| compound | space group | theory | result |
|---|---|---|---|
| TbPtGe | Pnma | DFT (r2SCAN) | σ_abs/V for a small spherical nanoparticle in water at λ = 400–700 nm 16 μm²/μm³; σ_abs/V for a small spherical nanoparticle in water at λ = 700–1350 nm 7.7 μm²/μm³ |
| PdCo2Y4 | Cm | DFT (r2SCAN) | density of states at the Fermi energy 0.69 per eV per atom |
| Fe2GdRaO5 | P4/mmm | r2SCAN+U | effective mass of electrons 7.40 m_0 |
| In3Y6O | Cmc21 | DFT (r2SCAN) | d_NN(Y–O) 2.18 angstrom; nearest-neighbour In–In distance 2.91 angstrom; d_NN(Y–In) 3.15 angstrom |